Calculated properties

GaBP₂ (I-42d, #122) by r2SCAN meta-GGA => heat of formation -0.37 eV/atom